## amorphous InGaZnO4 (cooled at 3 K/ps), O atom (neighbours Ga at 1.83 Å (which has 5 O), Zn at 2.03 Å (4 O), In at 2.14 Å (6 O), In at 2.25 Å (5 O); 3.19 Å from the defect) at an O vacancy (charge 0; the missing O was bonded to 2 In and 1 Ga; nearest metals Ga at 1.6 Å, In at 1.8 Å, In at 2.4 Å, Ga at 3.3 Å and Zn at 3.4 Å), 1 eV broadening, energy scale calibrated to ZnO's measured peak
LAK with a full core hole on r2SCAN geometries results
remark: not checked against measurements; a learned potential made the glass
peak cross-section of the O K-edge absorption (1st of 2 peaks): 1.21 Mb
peak cross-section of the O K-edge absorption (2nd of 2 peaks): 0.68 Mb